Compound, Space group, System, Theory, Theoretical smallest direct gap [eV]
Ge2SiN4, Imma, "-2.25% biaxial strain in the (001) plane, other dimensions held", AK13, 3.622
Al2CuAsSe2, I-4m2, -, DD-r2SCANH, 2.044